DFT results

ZrTa2C3 (P-3m1, no. 164) by r2SCAN → E_f -0.8 eV atom⁻¹
LaIr2Zn4 (P42/mnm, no. 136) by r2SCAN → E_f -0.5 eV atom⁻¹
magnesium cyanamide (MgCN2) (R-3m, no. 166) by r2SCAN → lattice thermal conductivity along the most conductive direction at 300 K (BTE, r2SCAN) 28.91 W/(m·K)
lead(IV) sulfide (PbS2) (R-3m, no. 166) by r²SCAN+rVV10 → mass per unit volume 6.21 g cm⁻³, energy relative to the most stable decomposition products 357 meV/atom, E_coh 3.18 eV atom⁻¹
ZrNbRh6 (Fm-3m, no. 225) by r2SCAN → mass per unit volume 11.25 g cm⁻³, energy relative to the most stable decomposition products -1 meV/atom, E_coh 6.26 eV atom⁻¹, DOS at EF 0.59 per eV per atom
CaGa2O4 (P21), gap: G0W0 by G₀W₀@r²SCAN → calculated Eg^dir (G0W0, no excitonic effects) 5.71 eV
CoTi2S4 (C2/m) by r2SCAN → B0 83 GPa
Sn5Te4S (R3m), (10-17) surface by r²SCAN+rVV10 → surface formation energy 0.3 J/m^2
orthorhombic silicon diselenide (Ibam, no. 72), temperature: 300, grain: 1 by r²SCAN+rVV10 → κL along c at 300 K (r2SCAN-BTE) 15.07 W/(m·K)
Sc6BeTe2 (P-62m, no. 189) by the Boltzmann equation for a metal (on r²SCAN's electron-phonon coupling, with PBEsol's spin-orbit correction) → electron mean free path λ at 300 K (r2SCAN, with any SOC correction) 2.7 nm, phonon contribution to the electrical resistivity at 300 K at the r2SCAN level, with any spin-orbit coupling (SOC) correction included 144.45 micro-ohm cm, 300 K resistivity of 8-nm-wide square nanowires from r2SCAN, corrected for spin-orbit interaction where applicable 74.3 micro-ohm cm, Drude relaxation time at 300 K (r2SCAN, with any spin-orbit correction) 6.3 fs, ratio of the resistivity along the least conductive direction to that along the most conductive 4.83, phonon contribution to the resistivity at T = 300 K along the best-conducting axis 68.08 micro-ohm cm
Cs4Tl2O (R-3m, no. 166) by Meep, on r²SCAN → wire-grid polarizer extinction ratio at 193 nm 0.2 dB, wire-grid transmittance T at λ = 193 nm 16 %
lithium zinc germanate (Li2ZnGeO4) (Pc, no. 7) by r²SCAN+rVV10 → piezoelectric d coefficient for hydrostatic loading 0.6 pC/N, highest piezoelectric charge constant in shear 12.7 pC/N, maximum thickness-shear electromechanical coupling coefficient k² 11.8 %
YCuSb2 (P4/nmm), (102) surface by r2SCAN → vacuum work function 4.1 eV
Lu2CoAl3 (P63/mmc, no. 194) by r2SCAN → ⟨ε2^inter⟩ (λ = 800–2500 nm) 39.4, mean absorption cross section per unit volume of a small sphere in water at wavelengths from 700 to 1350 nm 5.0 μm² per μm³, mean absorption cross section per unit volume of a small sphere in water at wavelengths from 400 to 700 nm 14.0 μm² per μm³
Cs3MnH5 (I4/mcm, no. 140) by r2SCAN → modulus of rigidity 8 GPa, Young modulus 21 GPa
Ag2MnSiSe4 (Pc, no. 7) by HSE06 → calculated band gap 2.2 eV